Relaxed structures from a DFT study of interstitial Zn at the Sb core of the 90° Shockley partial in GaSb (F-43m)

They can include metastable forms and reference structures, such as a clean host or a free molecule. Learned potentials proposed many of the starting structures, and made any amorphous part.

The defect in the dipole's cell (Ga288Sb288Zn, charge -2), relaxed in r2SCAN:
577
Lattice="21.2393 -21.3152 0.0118 23.7565 21.3152 -0.032 0 0 17.3492" pbc="T T T"
Sb 22.112 -18.217 0.028
Ga 24.585 -17.318 0.021
Sb 16.973 -14.652 0.009
Sb 24.479 -14.664 0.013
Ga 19.48 -13.762 0.016
Ga 26.943 -13.733 0.006
Sb 11.879 -11.128 0.011
Sb 19.444 -11.1 0.011
Sb 26.904 -11.097 0.002
Ga 21.953 -10.217 0.01
Sb 21.986 -7.558 0.013
Sb 29.392 -7.607 -0.005
Ga 31.889 -6.811 0.013
Ga 16.983 -6.662 0.003
Ga 24.494 -6.666 0.011
Ga 9.309 -6.628 0.013
Sb 31.896 -4.198 0.019
Sb 9.221 -3.962 0.02
Sb 17.105 -4 0
Sb 24.609 -4.01 0.021
Ga 4.168 -3.103 0.022
Ga 19.657 -3.124 0.009
Ga 27.119 -3.111 0.017
Sb 20.005 -0.477 0.008
Sb 27.375 -0.458 0.023
Ga 22.522 0.439 0.003
Ga 29.892 0.406 0.021
Sb 22.837 3.088 0
Sb 38.347 3.065 -0.012
Sb 15.507 3.226 0
Ga 17.984 4.046 0
Ga 25.358 3.998 -0.003
Ga 40.847 4.003 -0.006
Sb 18.06 6.678 -0.009
Sb 25.491 6.657 -0.007
Ga 20.549 7.542 -0.008
Ga 35.621 7.481 -0.019
Ga 28.01 7.552 -0.013
Sb 20.586 10.183 -0.013
Sb 28.058 10.214 -0.014
Ga 15.613 11.056 -0.012
Ga 23.067 11.097 -0.013
Ga 30.575 11.105 -0.019
Sb 15.601 13.692 -0.011
Sb 23.042 13.75 -0.014
Sb 30.557 13.772 -0.019
Ga 25.529 14.652 -0.014
Sb 25.434 17.307 -0.013
Ga 20.455 18.18 -0.029
Sb 3.826 -0.445 0.119
Ga 8.602 0.429 0.081
Ga 1.301 0.451 0.072
Ga 14.936 0.668 0.348
Ga 12.652 0.661 1.349
Ga 33.493 0.385 1.754
Sb 13.231 -3.875 2.005
Sb 11.868 3.153 2.025
Sb 30.638 -11.074 2.146
Ga 35.593 -6.674 2.134
Ga 13.175 -6.567 2.094
Sb 35.575 -4.012 2.113
Ga 38.104 -3.284 2.133
Ga 15.858 -3.06 2.147
Sb 38.085 -0.655 2.114
Sb 34.224 2.98 2.125
Ga 29.162 3.979 2.132
Ga 7.03 4.061 2.128
Ga 14.278 4.145 2.13
Sb 36.873 6.505 2.149
Sb 29.272 6.65 2.144
Ga 31.821 7.508 2.121
Ga 9.419 7.611 2.1
Sb 16.858 10.185 2.149
Sb 31.858 10.201 2.136
Ga 19.343 11.057 2.149
Sb 19.318 13.693 2.14
Sb 21.682 17.277 2.15
Sb 18.366 -18.219 2.201
Ga 20.855 -17.312 2.199
Sb 20.741 -14.657 2.185
Sb 28.193 -14.613 2.157
Ga 15.638 -13.835 2.179
Ga 23.235 -13.766 2.18
Sb 15.643 -11.139 2.17
Sb 23.199 -11.11 2.177
Ga 10.62 -10.184 2.178
Ga 18.166 -10.231 2.182
Ga 25.689 -10.205 2.177
Ga 33.14 -10.246 2.167
Sb 18.208 -7.556 2.191
Sb 25.722 -7.555 2.179
Sb 33.138 -7.615 2.18
Sb 10.638 -7.482 2.174
Ga 20.737 -6.675 2.185
Ga 28.218 -6.669 2.171
Sb 5.469 -3.969 2.198
Sb 20.861 -4.012 2.196
Sb 28.323 -4.016 2.184
Ga 30.827 -3.153 2.184
Ga 23.388 -3.109 2.188
Ga 7.975 -3.024 2.235
Sb 23.668 -0.455 2.207
Sb 31.057 -0.497 2.207
Sb 16.404 -0.443 2.245
Ga 18.895 0.43 2.206
Ga 26.194 0.46 2.198
Ga 42.567 0.452 2.178
Sb 4.596 3.101 2.18
Sb 19.138 3.085 2.168
Sb 26.596 3.102 2.16
Ga 36.894 3.771 2.152
Ga 21.634 3.984 2.174
Sb 21.76 6.639 2.164
Sb 14.346 6.756 2.158
Ga 16.843 7.554 2.158
Ga 24.256 7.551 2.162
Sb 24.306 10.21 2.159
Ga 26.809 11.113 2.156
Sb 26.795 13.775 2.159
Ga 21.781 14.626 2.151
Ga 29.301 14.683 2.158
Ga 24.146 18.187 2.154
Sb 23.826 20.846 2.177
Zn 35.607 -0.437 2.284
Ga 5.108 0.46 2.277
Sb 7.695 -0.359 2.427
Sb 12.669 -0.388 3.876
Ga 12.084 -2.985 4.227
Ga 10.668 4.111 4.224
Sb 10.655 6.739 4.248
Sb 16.945 -14.698 4.348
Sb 24.485 -14.651 4.348
Ga 26.964 -13.746 4.339
Sb 11.874 -11.14 4.341
Sb 19.435 -11.126 4.345
Sb 26.932 -11.093 4.338
Ga 14.383 -10.191 4.327
Ga 21.945 -10.231 4.345
Ga 29.417 -10.193 4.321
Sb 21.989 -7.571 4.345
Sb 14.408 -7.492 4.303
Sb 29.445 -7.547 4.336
Ga 24.493 -6.662 4.344
Ga 31.94 -6.677 4.34
Sb 39.269 -4.164 4.327
Sb 24.619 -4.007 4.347
Ga 27.126 -3.1 4.346
Sb 38.281 2.965 4.334
Sb 15.427 3.095 4.276
Sb 22.848 3.089 4.342
Sb 30.368 3.101 4.33
Sb 8.204 3.225 4.329
Ga 32.965 3.918 4.304
Ga 17.916 3.967 4.33
Ga 25.372 4.004 4.333
Ga 40.782 3.951 4.331
Sb 18.035 6.62 4.32
Sb 33.055 6.603 4.305
Sb 25.504 6.667 4.327
Ga 20.524 7.517 4.33
Ga 35.605 7.467 4.31
Ga 13.13 7.599 4.329
Ga 28.027 7.562 4.316
Sb 13.125 10.22 4.33
Sb 20.565 10.168 4.325
Sb 28.084 10.234 4.317
Ga 15.614 11.071 4.3
Ga 23.049 11.081 4.327
Ga 30.608 11.142 4.304
Sb 15.592 13.704 4.284
Sb 23.021 13.738 4.325
Sb 30.624 13.83 4.313
Ga 18.087 14.531 4.32
Ga 25.508 14.637 4.325
Sb 25.402 17.293 4.328
Ga 20.443 18.169 4.326
Sb 22.122 -18.211 4.366
Ga 24.598 -17.305 4.36
Ga 19.456 -13.79 4.351
Ga 16.952 -6.63 4.357
Ga 9.394 -6.512 4.351
Sb 17.042 -3.956 4.37
Sb 32.03 -4.028 4.356
Sb 9.422 -3.8 4.36
Ga 34.534 -3.197 4.43
Ga 4.127 -3.117 4.355
Ga 19.614 -3.105 4.361
Sb 3.764 -0.459 4.37
Sb 19.949 -0.455 4.443
Sb 41.446 -0.482 4.377
Sb 27.417 -0.448 4.35
Ga 38.93 0.348 4.388
Ga 1.246 0.448 4.374
Ga 15.152 0.421 4.396
Ga 22.483 0.442 4.399
Ga 29.93 0.472 4.379
Ga 8.806 0.662 4.697
Sb 35.134 -0.638 4.821
Ga 11.084 0.653 5.7
Sb 37.6 -0.745 6.4
Sb 11.817 3.145 6.372
Ga 9.421 7.576 6.436
Sb 18.346 -18.239 6.534
Ga 20.84 -17.324 6.532
Sb 20.732 -14.666 6.522
Sb 28.184 -14.614 6.521
Ga 15.624 -13.839 6.506
Ga 23.229 -13.77 6.518
Sb 15.639 -11.144 6.492
Sb 23.196 -11.112 6.513
Sb 30.628 -11.103 6.482
Ga 10.62 -10.191 6.508
Ga 18.164 -10.245 6.51
Ga 25.689 -10.202 6.502
Ga 33.11 -10.248 6.501
Sb 18.218 -7.573 6.506
Sb 33.112 -7.627 6.506
Sb 10.637 -7.491 6.516
Sb 25.725 -7.549 6.509
Ga 35.619 -6.88 6.518
Ga 20.744 -6.683 6.512
Ga 28.222 -6.652 6.502
Ga 13.17 -6.572 6.49
Sb 5.441 -4.007 6.509
Sb 20.875 -4.022 6.511
Sb 28.328 -4 6.51
Sb 13.219 -3.878 6.482
Ga 38.036 -3.344 6.498
Ga 7.935 -3.056 6.507
Ga 23.404 -3.116 6.517
Ga 30.83 -3.123 6.518
Sb 23.734 -0.466 6.53
Sb 31.103 -0.472 6.53
Ga 26.241 0.465 6.524
Sb 34.195 3.006 6.493
Sb 4.593 3.108 6.517
Sb 19.113 3.078 6.509
Sb 26.589 3.112 6.509
Ga 36.852 3.788 6.479
Ga 14.301 4.006 6.463
Ga 21.625 3.972 6.507
Ga 29.134 4.009 6.505
Ga 7.036 4.066 6.523
Sb 36.858 6.514 6.481
Sb 21.753 6.632 6.501
Sb 14.327 6.655 6.479
Sb 29.262 6.672 6.494
Ga 16.815 7.523 6.477
Ga 24.255 7.536 6.499
Ga 31.801 7.547 6.471
Sb 16.844 10.162 6.466
Sb 24.302 10.196 6.494
Sb 31.849 10.225 6.479
Ga 19.332 11.042 6.497
Ga 26.806 11.091 6.49
Sb 19.311 13.682 6.501
Sb 26.782 13.751 6.488
Ga 21.774 14.624 6.497
Ga 29.286 14.65 6.478
Sb 21.679 17.277 6.502
Ga 24.146 18.192 6.505
Sb 35.612 -4.285 6.555
Ga 15.809 -3.019 6.561
Sb 7.35 -0.439 6.614
Ga 4.872 0.447 6.569
Ga 18.658 0.438 6.605
Ga 42.549 0.428 6.58
Sb 23.85 20.856 6.55
Sb 16.057 -0.358 6.749
Ga 33.603 0.385 6.67
Sb 11.082 -0.418 8.202
Ga 29.407 -10.201 8.648
Sb 14.444 -7.539 8.636
Ga 11.719 -3.013 8.551
Ga 32.966 3.984 8.646
Ga 10.68 4.089 8.559
Sb 10.642 6.716 8.605
Ga 13.123 7.567 8.642
Sb 13.12 10.195 8.646
Sb 22.122 -18.22 8.698
Ga 24.592 -17.312 8.692
Sb 16.927 -14.702 8.68
Sb 24.485 -14.656 8.685
Ga 19.444 -13.791 8.686
Ga 26.95 -13.718 8.677
Sb 11.875 -11.131 8.681
Sb 19.428 -11.122 8.683
Sb 26.918 -11.078 8.674
Ga 14.395 -10.222 8.661
Ga 21.942 -10.226 8.681
Sb 21.985 -7.564 8.685
Sb 29.431 -7.56 8.665
Ga 16.98 -6.664 8.676
Ga 24.495 -6.662 8.681
Ga 31.923 -6.706 8.673
Ga 9.31 -6.63 8.684
Sb 31.992 -4.069 8.676
Sb 39.252 -4.127 8.692
Sb 9.223 -3.964 8.692
Sb 17.105 -4.001 8.673
Sb 24.621 -4.004 8.689
Ga 34.452 -3.166 8.655
Ga 4.165 -3.109 8.696
Ga 19.656 -3.122 8.683
Ga 27.133 -3.094 8.681
Sb 34.923 -0.578 8.685
Sb 20.015 -0.474 8.69
Sb 41.205 -0.496 8.682
Sb 27.417 -0.441 8.702
Ga 38.54 0.324 8.704
Ga 22.538 0.438 8.693
Ga 29.932 0.471 8.693
Sb 38.231 2.993 8.655
Sb 8.265 3.105 8.66
Sb 22.844 3.088 8.682
Sb 30.381 3.108 8.674
Sb 15.509 3.227 8.674
Ga 40.766 3.939 8.656
Ga 25.368 3.993 8.686
Ga 17.985 4.053 8.671
Sb 18.058 6.686 8.659
Sb 25.494 6.653 8.674
Sb 33.046 6.651 8.653
Ga 20.548 7.547 8.669
Ga 28.015 7.543 8.675
Ga 35.605 7.478 8.652
Sb 20.58 10.189 8.668
Sb 28.06 10.207 8.666
Ga 15.631 10.982 8.658
Ga 23.064 11.095 8.663
Ga 30.577 11.098 8.658
Sb 15.625 13.595 8.659
Sb 23.036 13.748 8.663
Sb 30.559 13.766 8.655
Ga 18.07 14.552 8.671
Ga 25.526 14.645 8.662
Sb 25.431 17.3 8.665
Ga 20.429 18.184 8.666
Sb 3.822 -0.452 8.799
Ga 1.295 0.445 8.755
Ga 8.613 0.426 8.752
Ga 14.938 0.669 9.023
Ga 12.654 0.66 10.023
Sb 13.232 -3.872 10.677
Ga 33.59 0.399 10.67
Sb 11.867 3.151 10.7
Sb 18.36 -18.228 10.844
Sb 20.736 -14.66 10.849
Sb 28.188 -14.62 10.828
Ga 23.231 -13.766 10.847
Sb 15.644 -11.133 10.841
Sb 23.199 -11.11 10.847
Sb 30.625 -11.091 10.813
Ga 33.12 -10.268 10.83
Ga 25.69 -10.202 10.847
Sb 25.727 -7.551 10.848
Sb 33.112 -7.642 10.835
Sb 10.64 -7.478 10.846
Ga 35.612 -6.872 10.819
Ga 28.223 -6.66 10.837
Ga 13.177 -6.562 10.765
Sb 35.587 -4.269 10.777
Sb 28.33 -4.006 10.846
Ga 15.859 -3.058 10.82
Ga 30.831 -3.133 10.838
Ga 42.487 0.43 10.805
Sb 34.225 3.009 10.789
Sb 4.598 3.096 10.848
Sb 19.135 3.092 10.843
Ga 36.88 3.806 10.831
Ga 7.03 4.056 10.798
Ga 14.278 4.143 10.805
Sb 36.869 6.53 10.825
Sb 21.759 6.638 10.838
Sb 29.274 6.656 10.849
Sb 14.346 6.752 10.833
Ga 16.847 7.539 10.84
Ga 24.256 7.549 10.839
Ga 31.813 7.538 10.843
Ga 9.413 7.597 10.769
Sb 16.864 10.164 10.841
Sb 24.307 10.208 10.833
Sb 31.855 10.222 10.832
Ga 19.34 11.06 10.838
Ga 26.811 11.11 10.834
Sb 19.31 13.701 10.842
Sb 26.799 13.771 10.831
Ga 21.775 14.625 10.829
Ga 29.305 14.68 10.831
Sb 21.675 17.276 10.829
Ga 24.139 18.187 10.826
Sb 23.775 20.843 10.829
Ga 20.851 -17.315 10.853
Ga 15.636 -13.827 10.851
Ga 10.622 -10.178 10.852
Ga 18.167 -10.228 10.854
Sb 18.211 -7.553 10.862
Ga 20.74 -6.672 10.855
Sb 5.475 -3.972 10.868
Sb 20.867 -4.008 10.866
Ga 38.005 -3.303 10.871
Ga 23.396 -3.105 10.857
Ga 7.981 -3.026 10.906
Sb 23.709 -0.454 10.893
Sb 31.111 -0.481 10.852
Sb 16.404 -0.441 10.92
Ga 18.894 0.435 10.88
Ga 5.128 0.458 10.938
Ga 26.256 0.456 10.899
Sb 26.607 3.105 10.862
Ga 21.633 3.984 10.851
Ga 29.169 3.983 10.868
Sb 37.561 -0.693 11.043
Sb 7.71 -0.36 11.097
Sb 34.993 -0.689 12.576
Sb 12.666 -0.387 12.551
Ga 34.492 -3.282 12.941
Ga 12.085 -2.985 12.902
Ga 10.666 4.11 12.899
Sb 10.653 6.738 12.921
Sb 22.121 -18.209 13.022
Ga 24.598 -17.305 13.025
Sb 16.967 -14.672 13.013
Sb 24.483 -14.653 13.017
Ga 19.474 -13.775 13.019
Ga 26.962 -13.751 13.01
Sb 11.881 -11.116 13.017
Sb 19.445 -11.113 13.016
Sb 26.926 -11.1 13.01
Ga 14.393 -10.174 12.998
Ga 21.953 -10.223 13.015
Ga 29.412 -10.206 12.99
Sb 21.994 -7.564 13.016
Sb 29.433 -7.563 13.003
Sb 14.413 -7.479 12.975
Ga 24.498 -6.659 13.013
Ga 31.93 -6.703 13
Ga 16.959 -6.622 13.029
Ga 9.397 -6.511 13.027
Sb 31.978 -4.058 13.017
Sb 39.241 -4.107 13.047
Sb 24.622 -4.003 13.016
Sb 17.046 -3.949 13.042
Sb 9.424 -3.799 13.035
Ga 4.135 -3.116 13.021
Ga 19.619 -3.1 13.031
Ga 27.131 -3.1 13.012
Sb 3.777 -0.457 13.019
Sb 41.406 -0.477 13.023
Ga 1.264 0.453 12.995
Sb 38.332 3.027 12.979
Sb 15.423 3.095 12.952
Sb 22.847 3.089 13.019
Sb 30.449 3.091 13.046
Sb 8.201 3.225 13.003
Ga 33.063 3.915 12.999
Ga 17.912 3.967 13.009
Ga 25.368 4.006 13.02
Ga 40.828 3.98 12.976
Sb 18.033 6.618 13.008
Sb 33.082 6.608 13.008
Sb 25.501 6.669 13.008
Ga 20.523 7.51 13.005
Ga 35.624 7.5 12.991
Ga 13.127 7.599 13.001
Ga 28.023 7.569 13.008
Sb 13.123 10.219 12.997
Sb 20.569 10.159 12.999
Sb 28.084 10.239 13
Ga 15.624 11.038 13.003
Ga 23.051 11.081 13.001
Ga 30.605 11.157 12.993
Sb 15.608 13.661 12.999
Sb 23.027 13.736 12.995
Sb 30.624 13.84 12.994
Ga 18.075 14.57 13.017
Ga 25.513 14.638 12.994
Sb 25.412 17.293 12.99
Ga 20.436 18.176 13.001
Sb 19.953 -0.451 13.113
Sb 27.501 -0.455 13.065
Ga 15.149 0.42 13.069
Ga 22.489 0.441 13.066
Ga 30.062 0.45 13.065
Ga 38.891 0.388 13.065
Ga 8.808 0.664 13.371
Ga 11.083 0.654 14.379
Ga 35.305 0.477 14.919
Sb 11.815 3.147 15.049
Sb 34.529 3.055 15.103
Ga 14.299 4.009 15.139
Ga 37.053 3.972 15.148
Ga 9.424 7.581 15.109
Sb 18.367 -18.217 15.191
Ga 20.857 -17.315 15.197
Sb 20.74 -14.658 15.193
Sb 28.184 -14.611 15.195
Ga 15.702 -13.76 15.179
Ga 23.234 -13.773 15.191
Sb 15.675 -11.087 15.165
Sb 23.19 -11.118 15.187
Sb 30.633 -11.097 15.154
Ga 10.624 -10.185 15.188
Ga 18.195 -10.21 15.183
Ga 25.679 -10.223 15.177
Ga 33.121 -10.238 15.169
Sb 25.699 -7.576 15.184
Sb 33.119 -7.614 15.174
Sb 10.638 -7.486 15.194
Sb 18.233 -7.547 15.18
Ga 35.613 -6.792 15.174
Ga 20.758 -6.669 15.185
Ga 28.191 -6.71 15.174
Ga 13.172 -6.568 15.167
Sb 35.585 -4.166 15.16
Sb 28.252 -4.072 15.184
Sb 5.442 -3.998 15.183
Sb 20.883 -4.012 15.183
Sb 13.219 -3.875 15.158
Ga 30.736 -3.258 15.209
Ga 37.993 -3.178 15.195
Ga 7.937 -3.053 15.182
Ga 23.412 -3.112 15.189
Ga 15.81 -3.019 15.235
Sb 23.736 -0.463 15.197
Ga 4.868 0.45 15.232
Ga 26.243 0.465 15.188
Ga 42.645 0.464 15.156
Sb 4.586 3.111 15.189
Sb 19.108 3.074 15.184
Sb 26.604 3.111 15.183
Ga 21.617 3.97 15.179
Ga 29.16 3.994 15.189
Ga 7.033 4.068 15.196
Sb 21.751 6.628 15.174
Sb 36.951 6.642 15.158
Sb 14.324 6.66 15.156
Sb 29.271 6.663 15.172
Ga 16.813 7.524 15.169
Ga 24.249 7.541 15.173
Ga 31.808 7.548 15.154
Sb 16.844 10.164 15.173
Sb 24.302 10.2 15.168
Sb 31.853 10.228 15.158
Ga 19.336 11.033 15.166
Ga 26.803 11.101 15.165
Sb 19.327 13.673 15.161
Sb 26.783 13.76 15.162
Ga 21.787 14.625 15.165
Ga 29.285 14.661 15.156
Sb 21.701 17.279 15.159
Ga 24.165 18.196 15.164
Sb 23.913 20.864 15.175
Sb 31.125 -0.658 15.291
Sb 37.76 -0.508 15.258
Sb 7.348 -0.436 15.284
Ga 18.653 0.435 15.274
Sb 16.054 -0.358 15.422
Sb 33.702 -0.641 16.649
Sb 11.074 -0.416 16.882
Ga 34.302 -3.207 17.243
Ga 11.717 -3.012 17.228
Ga 10.679 4.096 17.236
Ga 14.401 -10.218 17.34
Ga 29.393 -10.237 17.327
Sb 14.445 -7.536 17.314
Sb 39.276 -4.129 17.301
Sb 41.479 -0.465 17.312
Ga 39.008 0.471 17.314
Sb 30.427 3.043 17.32
Sb 8.263 3.111 17.336
Ga 33.058 3.876 17.266
Sb 33.079 6.584 17.285
Sb 10.643 6.726 17.281
Ga 13.126 7.579 17.318
Sb 13.121 10.212 17.323
Ga 18.084 14.552 17.31
